Q: What does r2SCAN+rVV10 give for the etch step (*Ge)2(*GeF)SiF + HF(g) → (*Ge)2SiF2 + *GeHF (HF breaking the Si-Ge dimer bond; Ge in place of three of the site's Si neighbours) on Si(100)-(2×1) slab fully F-capped at the dimers, one F per dimer atom (surface area of 1.18 nm² per cell)?
A: The Si-F separation at the saddle point (bond formed in the reaction) is 1.94 Å, the Ge-H separation at the saddle point (bond formed in the reaction) is 2.14 Å, the F-H separation at the saddle point (bond broken in the reaction) is 1.00 Å, the Si-Ge separation at the saddle point (bond broken in the reaction) is 2.99 Å and the lower bound on the imaginary frequency of the transition state is 316 cm^-1.

Q: What does r2SCAN+rVV10 give for the etch step (*N)2(*NH)SiF + PF5(g) → (*N)2SiF2···*NH(PF4) (PF5 adding across the Si-N back bond (to *NH)) on β-Si3N4(0001) (NH2: 6.0 nm⁻², NH: 6.0 nm⁻²) (simulation cell of 1.50 nm²) (remark: other bonds change too; the saddle covers only a later part of the step)?
A: The Si-F distance at the transition state (a bond that the reaction forms) is 1.89 Å, the N-P distance at the transition state (a bond that the reaction forms) is 1.69 Å and the scissile F–P bond length in the transition structure is 2.41 Å.

Task: estimate the r2SCAN+rVV10 result for the etch step (*O)SiF3 + CH2F2(g) → *OCH2F + SiF4(g) (CH2F2 breaking the last Si-O back bond; once the site has reacted with 2 HF) on α-cristobalite SiO2(101) with 4.9 single silanols per nm² (1.63 nm² cell).
Answer: Si-F distance at the transition state (a bond that the reaction forms) 1.67 Å, O-C distance at the transition state (a bond that the reaction forms) 2.35 Å, scissile F–C bond length in the transition structure 2.43 Å, scissile Si–O bond length in the transition structure 1.85 Å and lower bound on the imaginary frequency of the transition state 209 cm^-1